Computed values

With optB88-vdW, we obtain for Si<sub>6</sub>C<sub>4</sub>SnGe [P1, no. 1] (remark: doubtful: it includes the strain energy of another functional's geometry) an energy of mixing from Si3C2Ge and Si3C2Sn in the P21 structure of 16.30 meV/atom.